[DFT-r2SCAN] NaHP2O6 (space group Cc): net magnetic moment μ = 0.0 Bohr magnetons per atom
[AFQMC on cohesion (with the RPA's size correction)] β-SbO2 (space group C2/c): cohesive energy from auxiliary-field quantum Monte Carlo = 4.25 eV/atom, fraction of the cohesive energy due to electron correlation = 57 %; vs measured: SbO2 (phase not stated): cohesive energy 4.1853 eV per atom (0 K)
[a study of an altermagnet's splitting in HSE06 (with r²SCAN+U's k-mesh correction)] alpha-Cu2V2O7 (remark: from a coarse k-mesh): mean AM spin splitting at the HSE06 level = 0.015 eV
[DFT-r2SCAN] LuMgRh4Sn2 intermetallic (space group R-3m): ρ_calc = 10.68 g/cc, decomposition energy ΔEd (compound minus competing phases) = 16 meV/atom, cohesion energy = 5.04 eV/atom, Fermi-level density of states = 0.54 per eV per atom
[DFT-HSE06] SiOS (space group P2_12_12_1): theoretical E_gap = 5.6 eV
[DFT-PBE] SrCl2 (space group Pnma): theoretical E_gap = 5.4 eV; vs measured: SrCl2 (Fm-3m): band gap 7.5 eV
[r²SCAN+U+rVV10] MoCl3 (space group P-31c): largest local moment = 2.13 Bohr magnetons, μ0M = 0.00 T, energy advantage of parallel spin alignment over the best alternative arrangement = -13 meV per magnetic atom
[r²SCAN+U] maricite-type NaCoPO4: ρ_calc = 3.90 g/cc, decomposition energy ΔEd (compound minus competing phases) = -21 meV/atom
[DFT-r2SCAN] BeCrVO4 (beryllium chromium vanadium oxide) (space group Pnma): ρ_calc = 4.57 g/cc, decomposition energy ΔEd (compound minus competing phases) = 15 meV/atom, cohesion energy = 5.99 eV/atom
[DFT-PBEsol] KGaO2 (potassium gallium oxide) (space group P2_12_12_1): net magnetic moment μ = 0.0 Bohr magnetons per atom
[DFT-r2SCAN] Li2ReO3 (lithium rhenium oxide) (space group P4/mmm): net magnetic moment μ = 0.0 Bohr magnetons per atom
[r²SCAN+rVV10] Ba3In2S5Cl2 (space group Imm2): net magnetic moment μ = 0.0 Bohr magnetons per atom